Ti2MoPd (space group #123) by EAM (force field) (remark: without LO-TO splitting) -> ω_max(Γ) 243 cm⁻¹
ZrRuCl6 (space group #157) by vdW-DF2 (remark: without LO-TO splitting) -> ω_max(Γ) 318 cm⁻¹
xenon (Xe) (space group #194) by HSE06+D3 (remark: without LO-TO splitting) -> ω_max(Γ) 32 cm⁻¹
BeGaAlSe4 (space group #82) by DFT-HSE06 (remark: without LO-TO splitting) -> ω_max(Γ) 491 cm⁻¹
AlB2-type vanadium diboride, +4.5% shear strain between [0001] and [1-100] by DFT-PBEsol (remark: without LO-TO splitting) -> ω_max(Γ) 947 cm⁻¹
TiTa2Mo5 (space group #139) by PET-OMat-S (machine-learned potential) (remark: without LO-TO splitting) -> ω_max(Γ) 264 cm⁻¹
Zr5W (space group #12) by DFT-r2SCAN (remark: without LO-TO splitting) -> ω_max(Γ) 198 cm⁻¹
MgNiCuZn (space group #216), at 10 GPa by DFT-HSE06 (remark: without LO-TO splitting) -> ω_max(Γ) 335 cm⁻¹
Ga4P2AsSb (space group P3m1), +1% uniaxial strain along [1-100] by PET-OMat-S (machine-learned potential) (remark: without LO-TO splitting) -> ω_max(Γ) 341 cm⁻¹
ordered Cd0.25Zn0.75Se (space group #115) by Stillinger-Weber (force field) (remark: without LO-TO splitting) -> ω_max(Γ) 329 cm⁻¹
In4Ga3P3As4 (space group #160), +1.5% uniaxial strain along [0001] by DFT-r2SCAN (remark: without LO-TO splitting) -> ω_max(Γ) 354 cm⁻¹
CuGeF6 (space group P-1) by DFT-HSE06 (remark: without LO-TO splitting) -> ω_max(Γ) 674 cm⁻¹
Ti3Ir (space group #63) by PET-OMAD-S (machine-learned potential) (remark: without LO-TO splitting) -> ω_max(Γ) 299 cm⁻¹
Pt2Cu3 (space group #166), +2.4% biaxial strain in the (0001) plane by DFT-r2SCAN (remark: without LO-TO splitting) -> ω_max(Γ) 250 cm⁻¹
Ta8AlGaGe2 (space group P422), +2.4% biaxial strain in the (001) plane, other dimensions held by DFT-PBEsol (remark: without LO-TO splitting) -> ω_max(Γ) 412 cm⁻¹
Fr2Tl2I3Br (space group Pm) by DFT-HSE06 (remark: without LO-TO splitting) -> ω_max(Γ) 69 cm⁻¹